Computed values

Crystal, Space group, Case, Method, Remark, Result
Ti3Sn, Pm-3n, -, DFT-PBEsol, without LO-TO splitting, top optical phonon 315 cm⁻¹
ZrTaSe2Te2, #156, lattice parameters set to ZrPtSe2Te2 values, r²SCAN+rVV10, -, density of states within about 0.2 eV of the Fermi level 0.541 states/eV per atom
LaNiGa3, #107, -, DFT-r2SCAN, -, resistivity from phonons at 300 K (in the basal plane) 21.53 μΩ cm; resistivity from phonons at 300 K (along c) 26.95 μΩ cm; electron-phonon coupling constant λ 0.470; electrons' mean free path at 300 K 6.385 nm
Ti3TaSn2, #164, -, rev-vdW-DF2, -, density of states within about 0.2 eV of the Fermi level 0.755 states/eV per atom